Computed values

compound & space group & system & method & remark & result \\
\hline
GaIn₃PAs₃ & Pmm2 & neutral antisite As on the In sublattice (site 1 of 3), 32 atoms per supercell & GGA-PBEsol & - & computed energy gap between occupied and unoccupied states 0.000 eV \\
HfTi₃CN₃ & R3m & neutral antisite N on the C sublattice, 32 atoms per supercell & PW91 & - & average DOS within approximately ±0.4 eV of the Fermi level 0.373 states/eV per atom \\
Al5GaN6 & P31m & (10-10) surface, 14.1 Å film & GGA-PBEsol & - & surface energy per unit area 2.41 J m-2 \\
SnCuAg₂ (010) surface & Pm & t_film = 16.0 Å & GGA-PBEsol & - & average DOS within approximately ±0.2 eV of the Fermi level 0.314 states/eV per atom \\
NiFe & R-3m & (11-20) surface, 8.7 Å film & GGA-PBE & - & average DOS within approximately ±0.2 eV of the Fermi level 0.992 states/eV per atom; spin polarization near the Fermi level -64.75 %; largest single-site spin moment (m_max) 3.089 μB \\
SnTiSr₂O₆ & I4/m & - & GGA-PBE & doubtful: it includes the strain energy of another functional's geometry & enthalpy of formation -2.65 eV/atom \\
Ga₄PAs₂Sb (010) surface & Cm & t_film = 8.2 Å & r²SCAN & - & electron affinity (EA) 3.92 eV \\
BiSbSe2Te & R3m & sheet, 2 layers & rVV10 & - & conduction-band effective mass 0.09 m0 \\
ScGe₂SbTe₅ & P3m1 & Al substituting for Ge (site 2 of 2), 1 out of 8 & LDA & doubtful: it includes the strain energy of another functional's geometry & substitutional energy -0.25 eV \\
HfVO4 & P21 & - & PET-OMat-S+D3(BJ) (machine-learned potential) & - & atomic volume 10.4 A^3/atom \\
ZnHg₂Te₃ (010) surface & Imm2 & t_film = 6.7 Å & PET-OMat-S (machine-learned potential) & - & surface energy per unit area 0.13 J m-2 \\
ZrHfSrBaO₆ & I4̄ & - & GGA-PBE & - & atomic volume 14.5 A^3/atom \\
TiHfO₄ (010) surface & P2₁/m & t_film = 5.5 Å & GGA-PBE & - & average nearest-neighbor distance ⟨d_NN⟩ 1.869 Å; height difference between the highest and lowest nuclei in the film 4.825 Å; shortest interatomic distance 1.791 Å \\
hexagonal Li₃Sb & - & Pb substituting for Li (9-fold site), 1 out of 18 & PBEsol+D3(BJ) & - & substitutional energy 1.80 eV \\
Ge₂SiCN₄O₂ & P1 & - & GGA-PBE & doubtful: it includes the strain energy of another functional's geometry & excess enthalpy over a mechanical mixture of Cc GeSiN₂O and Cc GeCN₂O 19.51 meV atom⁻¹ \\
AlNbAs2Br2 & Pm & sheet, 2 layers & PET-MAD-S 1.6+D3(BJ) (machine-learned potential) & - & energy of cleavage 0.39 J m-2 \\